With DFT (PBEsol), we obtain for rhombohedral LiNiSb (R$\bar{3}$m, rhombohedral) (wavelength: 633, thickness: 10) a metric chroma (C*) of 12, a solar absorptance of a flat surface of 40 %, a light transmittance τ$_{v}$ of a layer of thickness 10 nm under daylight illumination of 44 %, a hyperbolic window width ΔE of 0.00 eV, a reflectance contrast between polarisations at 633 nm of 19 points and a mean absorption cross section per unit volume of a small sphere in water at wavelengths from 400 to 700 nm of 30.6 μm² per μm³. Calculations on tetragonal Mg$_{5}$Hg$_{4}$Sb (P4/mmm, tetragonal) (wavelength: 633, thickness: 10) with DFT (PBEsol) yield a metric chroma (C*) of 13, a solar absorptance of a flat surface of 14 %, a light transmittance τ$_{v}$ of a layer of thickness 10 nm under daylight illumination of 32 %, a hyperbolic window width ΔE of 0.00 eV and a reflectance contrast between polarisations at 633 nm of 13 points. Calculations on tetragonal Hg$_{3}$Se (P4/mmm, tetragonal) (wavelength: 633, thickness: 10) with DFT (r2SCAN) yield a metric chroma (C*) of 3, a solar absorptance of a flat surface of 42 %, a luminous transmittance T$_{lum}$ at a film thickness of 10 nm of 28 % and a hyperbolic window width ΔE of 0.51 eV. Calculations on Li2PdPt (P-6m2) (wavelength: 633, thickness: 10) with DFT (r2SCAN) yield a metric chroma (C*) of 2, a solar absorptance of a flat surface of 37 %, a light transmittance τ$_{v}$ of a layer of thickness 10 nm under daylight illumination of 51 %, a hyperbolic window width ΔE of 1.49 eV and a reflectance contrast between polarisations at 633 nm of 49 points. With DFT (r2SCAN), we obtain for cubic TlSb (Fm$\bar{3}$m, cubic) (wavelength: 633, thickness: 10) a metric chroma (C*) of 1, a solar absorptance of a flat surface of 12 %, a light transmittance τ$_{v}$ of a layer of thickness 10 nm under daylight illumination of 21 %, a hyperbolic window width ΔE of 0.00 eV and a reflectance contrast between polarisations at 633 nm of 0 points. With r2SCAN+rVV10, we obtain for tetragonal Ir$_{4}$PtBe$_{7}$ (P4/mmm, tetragonal) (wavelength: 633, thickness: 10) a metric chroma (C*) of 7, a solar absorptance of a flat surface of 40 %, a luminous transmittance T$_{lum}$ at a film thickness of 10 nm of 37 % and a hyperbolic window width ΔE of 0.00 eV. Calculations on rhombohedral Zr$_{2}$VRe$_{3}$ (R$\bar{3}$m, rhombohedral) (wavelength: 633, thickness: 10) with DFT (r2SCAN) yield a metric chroma (C*) of 1, a solar absorptance of a flat surface of 39 %, a light transmittance τ$_{v}$ of a layer of thickness 10 nm under daylight illumination of 11 %, a hyperbolic window width ΔE of 0.00 eV, a reflectance contrast between polarisations at 633 nm of 3 points and a mean absorption cross section per unit volume of a small sphere in water at wavelengths from 400 to 700 nm of 8.6 μm² per μm³. With DFT (PBE), we obtain for Zr$_{2}$InC MAX phase (P6$_{3}$/mmc, hexagonal) (wavelength: 633, thickness: 10) a metric chroma (C*) of 6, a solar absorptance of a flat surface of 48 %, a light transmittance τ$_{v}$ of a layer of thickness 10 nm under daylight illumination of 24 %, a hyperbolic window width ΔE of 0.00 eV and a reflectance contrast between polarisations at 633 nm of 4 points. With DFT (PBE), we obtain for Ba2IrC2 (P-3m1) (wavelength: 633, thickness: 10) a metric chroma (C*) of 1, a solar absorptance of a flat surface of 62 %, a luminous transmittance T$_{lum}$ at a film thickness of 10 nm of 46 % and a hyperbolic window width ΔE of 0.00 eV. Calculations on cubic IrGaGe (F$\bar{4}$3m, cubic) (wavelength: 800, thickness: 10) with DFT (PBEsol) yield a metric chroma (C*) of 6, a solar absorptance of a flat surface of 32 %, a light transmittance τ$_{v}$ of a layer of thickness 10 nm under daylight illumination of 29 %, a hyperbolic window width ΔE of 0.00 eV and a reflectance contrast between polarisations at 800 nm of 0 points. Calculations on tetragonal PdAu$_{2}$Cd (P4/mmm, tetragonal) (wavelength: 633, thickness: 10) with DFT (r2SCAN) yield a metric chroma (C*) of 9, a solar absorptance of a flat surface of 32 %, a light transmittance τ$_{v}$ of a layer of thickness 10 nm under daylight illumination of 31 %, a hyperbolic window width ΔE of 0.00 eV, a reflectance contrast between polarisations at 633 nm of 1 points and a mean absorption cross section per unit volume of a small sphere in water at wavelengths from 400 to 700 nm of 20.3 μm² per μm³. With DFT (PBEsol), we obtain for hexagonal Sr$_{2}$AlSiC$_{6}$ (P$\bar{6}$m2, hexagonal) (wavelength: 532, thickness: 10) a metric chroma (C*) of 15, a solar absorptance of a flat surface of 51 %, a light transmittance τ$_{v}$ of a layer of thickness 10 nm under daylight illumination of 48 %, a hyperbolic window width ΔE of 0.00 eV and a reflectance contrast between polarisations at 532 nm of 11 points. Calculations on rhombohedral Y$_{2}$Os$_{3}$Be (R$\bar{3}$m, rhombohedral) (wavelength: 450, thickness: 10) with DFT (PBEsol) yield a metric chroma (C*) of 4, a solar absorptance of a flat surface of 35 %, a light transmittance τ$_{v}$ of a layer of thickness 10 nm under daylight illumination of 20 %, a hyperbolic window width ΔE of 0.00 eV and a reflectance contrast between polarisations at 450 nm of 10 points. Calculations on tetragonal BaBi$_{2}$Sb (P4/mmm, tetragonal) (wavelength: 633, thickness: 10) with DFT (PBEsol) yield a metric chroma (C*) of 6, a solar absorptance of a flat surface of 25 %, a luminous transmittance T$_{lum}$ at a film thickness of 10 nm of 29 % and a hyperbolic window width ΔE of 0.00 eV. With DFT (r2SCAN), we obtain for tetragonal LiNiGe (P4/nmm, tetragonal) (wavelength: 633, thickness: 10) a metric chroma (C*) of 18, a solar absorptance of a flat surface of 42 %, a luminous transmittance T$_{lum}$ at a film thickness of 10 nm of 38 % and a hyperbolic window width ΔE of 0.31 eV. Calculations on trigonal Mg$_{2}$Ga$_{2}$N (P$\bar{3}$m1, trigonal) (wavelength: 376, thickness: 10) with r2SCAN+rVV10 yield a metric chroma (C*) of 2, a solar absorptance of a flat surface of 34 %, a light transmittance τ$_{v}$ of a layer of thickness 10 nm under daylight illumination of 36 %, a hyperbolic window width ΔE of 1.03 eV and a reflectance contrast between polarisations at 376 nm of 1 points. With DFT (r2SCAN), we obtain for hexagonal BaCu (P6$_{3}$/mmc, hexagonal) a metric chroma (C*) of 17, a CIELAB L* of 79, a CIELAB a* of 5, a color coordinate b* of 16, a smallest principal value of ħω_p of 2.72 eV and a solar absorptance of a flat surface of 42 %. Calculations on orthorhombic CaAuZn (Pnma, orthorhombic) (wavelength: 633, thickness: 10) with DFT (r2SCAN) yield a metric chroma (C*) of 6, a solar absorptance of a flat surface of 32 %, a luminous transmittance T$_{lum}$ at a film thickness of 10 nm of 27 % and a hyperbolic window width ΔE of 0.00 eV. Calculations on tetragonal SrPd$_{2}$Si$_{2}$ (I4/mmm, tetragonal) (wavelength: 633, thickness: 10) with DFT (PBE) yield a metric chroma (C*) of 21, a solar absorptance of a flat surface of 38 %, a luminous transmittance T$_{lum}$ at a film thickness of 10 nm of 51 % and a hyperbolic window width ΔE of 0.00 eV. Calculations on hexagonal In$_{3}$NbS$_{2}$ (P$\bar{6}$m2, hexagonal) (wavelength: 886, thickness: 10) with DFT (r2SCAN) yield a metric chroma (C*) of 3, a solar absorptance of a flat surface of 30 %, a luminous transmittance T$_{lum}$ at a film thickness of 10 nm of 38 % and a hyperbolic window width ΔE of 0.00 eV. Calculations on cubic ZrRu$_{2}$Be (Fm$\bar{3}$m, cubic) (wavelength: 633, thickness: 10) with DFT (r2SCAN) yield a metric chroma (C*) of 11, a solar absorptance of a flat surface of 37 %, a light transmittance τ$_{v}$ of a layer of thickness 10 nm under daylight illumination of 33 %, a hyperbolic window width ΔE of 0.00 eV, a reflectance contrast between polarisations at 633 nm of 0 points and a mean absorption cross section per unit volume of a small sphere in water at wavelengths from 400 to 700 nm of 16.7 μm² per μm³. With DFT (r2SCAN), we obtain for rhombohedral Ca$_{2}$PdSiI (R3m, rhombohedral) (wavelength: 633, thickness: 10) a metric chroma (C*) of 7, a solar absorptance of a flat surface of 56 %, a light transmittance τ$_{v}$ of a layer of thickness 10 nm under daylight illumination of 61 %, a hyperbolic window width ΔE of 0.55 eV and a reflectance contrast between polarisations at 633 nm of 5 points. Calculations on Mg4Al3Ge4 (C2/m) (wavelength: 300, thickness: 10) with DFT (PBEsol) yield a metric chroma (C*) of 4, a solar absorptance of a flat surface of 31 %, a light transmittance τ$_{v}$ of a layer of thickness 10 nm under daylight illumination of 10 %, a hyperbolic window width ΔE of 0.00 eV and a reflectance contrast between polarisations at 300 nm of 8 points. Calculations on tetragonal SrMgIn$_{8}$ (P4/m, tetragonal) (wavelength: 633, thickness: 10) with DFT (PBEsol) yield a metric chroma (C*) of 1, a solar absorptance of a flat surface of 16 %, a luminous transmittance T$_{lum}$ at a film thickness of 10 nm of 15 % and a hyperbolic window width ΔE of 0.00 eV. Calculations on hexagonal Hf$_{2}$Ru$_{3}$Si (P6$_{3}$/mmc, hexagonal) (wavelength: 450, thickness: 10) with DFT (PBE) yield a metric chroma (C*) of 3, a solar absorptance of a flat surface of 36 %, a light transmittance τ$_{v}$ of a layer of thickness 10 nm under daylight illumination of 16 %, a hyperbolic window width ΔE of 0.00 eV and a reflectance contrast between polarisations at 450 nm of 9 points. Calculations on orthorhombic NbPt$_{2}$ (Immm, orthorhombic) (wavelength: 633, thickness: 10) with DFT (r2SCAN) yield a metric chroma (C*) of 2, a solar absorptance of a flat surface of 40 %, a light transmittance τ$_{v}$ of a layer of thickness 10 nm under daylight illumination of 18 %, a hyperbolic window width ΔE of 0.00 eV and a reflectance contrast between polarisations at 633 nm of 5 points. With DFT (r2SCAN), we obtain for tetragonal BaCdTlH (P4/nmm, tetragonal) (wavelength: 633, thickness: 10) a metric chroma (C*) of 8, a solar absorptance of a flat surface of 54 %, a luminous transmittance T$_{lum}$ at a film thickness of 10 nm of 34 % and a hyperbolic window width ΔE of 0.23 eV. Calculations on tetragonal TaWAl$_{6}$ (P4/mmm, tetragonal) (wavelength: 633, thickness: 10) with DFT (r2SCAN) yield a metric chroma (C*) of 5, a solar absorptance of a flat surface of 51 %, a luminous transmittance T$_{lum}$ at a film thickness of 10 nm of 18 % and a hyperbolic window width ΔE of 0.00 eV. With DFT (PBE), we obtain for tetragonal LiBa$_{2}$Bi$_{3}$ (I4mm, tetragonal) (wavelength: 1064, thickness: 10) a metric chroma (C*) of 14, a solar absorptance of a flat surface of 46 %, a light transmittance τ$_{v}$ of a layer of thickness 10 nm under daylight illumination of 41 %, a hyperbolic window width ΔE of 1.33 eV and a reflectance contrast between polarisations at 1064 nm of 58 points. With DFT (PBE), we obtain for tetragonal TiNb$_{2}$C (I4/mmm, tetragonal) (wavelength: 450, thickness: 10) a metric chroma (C*) of 3, a solar absorptance of a flat surface of 41 %, a light transmittance τ$_{v}$ of a layer of thickness 10 nm under daylight illumination of 21 %, a hyperbolic window width ΔE of 0.00 eV and a reflectance contrast between polarisations at 450 nm of 1 points.